First-principles data

| formula | space group | case | method | remark | result |
|---|---|---|---|---|---|
| TlVO2(SO4)·3H2O | P21 | holes | r2SCAN+SOC | The holes are so heavy that they may hop rather than move in bands, which the calculation assumes | Seebeck coefficient (1e+18 cm⁻³ doping, 600 K) 787 μV K⁻¹; Seebeck coefficient (1e+19 cm⁻³ doping, 600 K) 588 μV K⁻¹; Seebeck coefficient (1e+20 cm⁻³ doping, 600 K) 389 μV K⁻¹; Seebeck coefficient (1e+21 cm⁻³ doping, 600 K) 187 μV K⁻¹ |
| Cd$_2$P$_3$I | C2/c, No. 15 | - | HSE06+SOC | - | undoped thermopower S at 900 K with relaxation time inversely proportional to the DOS -937 μV K⁻¹ |
| bulk Janus 3R-molybdenum sulfoselenide | - | - | r2SCAN and r2SCAN+rVV10 | signs depend on the cell's orientation | EO coefficient r33 7.01 pm/V; EO coefficient r51 0.34 pm/V; EO coefficient r13 0.18 pm/V; EO coefficient r22 0.11 pm/V |
| dysprosium orthoaluminate perovskite | - | n-type conduction | r2SCAN+SOC | - | Seebeck coefficient (1e+18 cm⁻³ doping, 300 K) -617 μV K⁻¹; Seebeck coefficient (1e+19 cm⁻³ doping, 300 K) -419 μV K⁻¹; Seebeck coefficient (1e+20 cm⁻³ doping, 300 K) -222 μV K⁻¹; Seebeck coefficient (1e+21 cm⁻³ doping, 300 K) -58 μV K⁻¹ |